SevenNet-l3i5 (machine-learned potential) predicts that ScTi3Ni8 (space group R3m) has a c44 of 55.24 GPa, a Γ-point frequency of the computational cell's topmost phonon branch of 351.6 1/cm, a Poisson's ratio ν_H in the Hill approximation of 0.335, a v_L (polycrystal) of 5.830 km s⁻¹, a polycrystalline shear wave velocity of 2.904 km s⁻¹ and a θ_D from elastic constants of 415.9 K.
HSE06 hybrid DFT gives LaHfGe₃(112̄0) (space group No. 194) (t_film = 6.4 Å) a mean density of states in a window of roughly ±0.2 eV centred on E_F of 0.448 states/eV per atom.
HSE06 hybrid DFT gives ordered Hf₀.₅Ti₁.₅Cu(110) (space group No. 99) (t_film = 6.3 Å) a mean density of states in a window of roughly ±0.2 eV centred on E_F of 0.938 states/eV per atom.
PET-OMat-S (machine-learned potential) gives ordered VSe₀.₅S₀.₅ (space group No. 26) a formation energy from the elements of -0.69 eV per atom.
r2SCAN meta-GGA predicts that a substitutional antimony impurity at the tellurium site (next to 4 Zn) in Mg₂Zn₄Se₃Te₃ (space group No. 8) (sublattice concentration 1/9) has a lattice constant a of 15.84 Å, a b-axis length of 4.159 Å, a c-axis length of 10.18 Å, an average distance from the dopant site to its 4 nearest neighbors of 2.618 Å and a volume change per atom of -0.213 %.
DFT (PBEsol) predicts that HoH₃O₃(0001) (space group No. 176) (t_film = 3.5 Å) has a surface formation energy of 0.29 J m-2.
mTASK gives a substitutional germanium impurity at the oxygen site (4-fold site) in BaZrO₃ (space group No. 140) (sublattice concentration 1/24) a net μ_spin per cell of 2.001 μB and a largest local magnetic moment (spin contribution) of 0.756 μB.
DFT (PBEsol) predicts that Ti₃B₃N(001) (space group No. 63) (t_film = 4.5 Å) has an electron work function of 3.87 eV.
SCAN predicts that a neutral P-on-As antisite (site 1 of 3) in InAl5P3As3 (space group P3m1) (36-atom cell, from the pure elements) (remark: doubtful: it includes the strain energy of another functional's geometry) has a formation enthalpy of -0.26 eV.
r2SCAN meta-GGA gives Ta4ReMo2Ir (space group Pmmm) a theoretical density of 16.42 g/cm³, a mean nearest-neighbor separation of 2.749 Å, a lattice constant a of 3.221 Å, a b-axis length of 4.513 Å, a c-axis length of 9.001 Å and a mean nearest-neighbour (NN) distance of molybdenum for a coordination number of 8 of 2.770 Å.
PET-MAD-S 1.6 (machine-learned potential) predicts that NbGaF₆(001) (space group No. 225) (t_film = 9.0 Å) has a surface formation energy of -0.03 J m-2.
HSE06 hybrid DFT predicts that the neutral magnesium vacancy (next to 2 Bi and 10 Mg) in Mg₁₄MnBi (space group No. 187) (supercell of 32 atoms) has a mean density of states in a window of roughly ±0.4 eV centred on E_F of 0.385 states/eV per atom, an electron spin polarization in an energy window around E_F of -4.14 %, a net μ_spin per cell of 8.23 μB and a largest local magnetic moment (spin contribution) of 4.611 μB.
DFT (PBEsol) gives K₂PuCl₆ (space group No. 12) a largest local magnetic moment (spin contribution) of 3.951 μB.
r2SCAN meta-GGA predicts that a neutral ruthenium antisite on the iridium site (next to 4 Fe, 7 Ir and 1 Ru) in RuFeIr₄ (space group No. 47) (supercell of 36 atoms) has an average outward movement of the atoms coordinating the defect site of -0.009 Å and a maximum atomic displacement in the host lattice of 0.025 Å.
DFT (PBEsol) predicts that CsAlSe₂(001) (space group No. 15) (t_film = 11.1 Å) has a surface formation energy of 0.47 J m-2.
GFN1-xTB (tight binding) predicts that a substitutional antimony impurity at the boron site in w-BN (sublattice concentration 1/24) (remark: doubtful) has a calculated largest E_g near the Fermi energy of 4.528 eV. When undoped BN (hexagonal, P63/mmc) is measured, the band gap is 6.4 eV (approximate).
r2SCAN meta-GGA predicts that a substitutional aluminum impurity at the zinc site (next to 3 S and 1 Te) in ordered ZnS₀.₂₅Se₀.₂₅Te₀.₅ (space group No. 160) (sublattice concentration 1/16) (remark: doubtful) has a substitutional energy of 1.01 eV.
WC gives a (11-20) film of MgZnIn (about 9 Å thick, with Tl for the outermost In) a mean density of states in a window of roughly ±0.2 eV centred on E_F of 0.376 states/eV per atom.
PET-OMat-S (machine-learned potential) gives IrRhPd(0001) (space group No. 164) (t_film = 13.3 Å) a surface formation energy of 1.17 J m-2.
MS-B86bl predicts that a neutral Ta vacancy in Ta2RhC (space group R-3m) (28-atom cell, from the pure elements) (remark: doubtful: it includes the strain energy of another functional's geometry) has a formation enthalpy of 3.66 eV.
DFT (PBEsol) gives a neutral Ba vacancy (next to 3 N) in Ba6PN2 (space group P-1) (36-atom cell) (remark: doubtful: it relaxed to a cell whose proportions differ from the given one's by over 8%) a mean density of states in a window of roughly ±0.4 eV centred on E_F of 0.551 states/eV per atom.
DFT (PBEsol) predicts that Cr₂Pd₂C(101̄1) (space group No. 166) (t_film = 4.8 Å) has a surface formation energy of 2.19 J m-2.
SevenNet-l3i5 (machine-learned potential) predicts that the neutral manganese vacancy (site 1 of 4) in NbMn₈Ru₃ (space group No. 156) (36-atom cell, chemical potentials of the pure elements) has a formation enthalpy of 1.26 eV.
SOGGA11 predicts that the neutral nickel vacancy (site 1 of 5) in MnNi₁₄As (space group No. 123) (supercell of 32 atoms) (remark: doubtful) has a net μ_spin per cell of 17.67 μB.
mBEEF gives Hf substituting for Bi in SrAgBiSe3 (space group P21/m) (1 in 4) (remark: doubtful: the moment doesn't fit the electron count, so bands are partly filled on this k-mesh) a net μ_spin per cell of 0.562 μB and a largest local magnetic moment (spin contribution) of 0.282 μB.
GAM gives a substitutional phosphorus impurity at the tellurium site (site 6 of 8) in ordered Cd₀.₃₇₅Hg₀.₆₂₅Te (space group No. 8) (sublattice concentration 1/16) (remark: doubtful: it includes the strain energy of another functional's geometry) a substitutional energy of 1.54 eV.
HSE06 hybrid DFT gives Ca substituting for Sr (8-fold site) in Sr3Sn2O7 (space group Cmcm) (1 in 6) (remark: doubtful: it includes the strain energy of another functional's geometry) a substitutional energy of 0.04 eV.
HSE06 hybrid DFT gives the neutral cadmium vacancy (site 1 of 3) in MgCd₃Hg₂Te₆ (space group No. 156) (supercell of 36 atoms) (remark: doubtful) a net μ_spin per cell of 0.000 μB.
HSE06 hybrid DFT gives the (100) surface of In3Al2P4As (space group C2) (18.2 Å film) a calculated VBM–CBM gap of 1.13 eV.
PBEsol+DMFT predicts that a substitutional antimony impurity at the sulfur site (site 6 of 8) in Ta₂WVS₈ (space group No. 156) (sublattice concentration 1/24) has a highest long-lived on-site d-electron moment in the paramagnetic (PM) phase of 0.572 μB and a maximum equal-time d-shell moment of 1.837 μB.
r2SCAN meta-GGA gives the neutral molybdenum vacancy (site 2 of 3) in VMo₃Ga₂C₂ (space group No. 156) (32-atom cell, chemical potentials of the pure elements) a formation enthalpy of 0.99 eV.
DFT (PBEsol) predicts that the (001) surface of HfFeGe (space group I4/mmm) (13.1 Å film) has a calculated VBM–CBM gap of 0.00 eV.